formula	case	functional	remark	log10 of the forward rate constant in s⁻¹ (200 °C)	log10 of the forward rate constant in s⁻¹ (300 °C)	log10 of the forward rate constant in s⁻¹ (400 °C)
reaction Ru(CH2CHCH2)2(cod)* → Ru(cyclo[CCH2CH2CHCHCH2CH2CH])(CH2CHCH2)2* + H* on Ru(0001) precovered with 10.1 H per nm²	1.59 nm² cell, cod: 1,5-cyclooctadiene	harmonic transition-state theory on RPBE//rev-vdW-DF2	the search may have missed a lower arrangement of the layer; may be too fast, as any rise to the separated fragments isn't counted; the reactant is unbound in this method, so this means little	-5.4	-2.3	0.0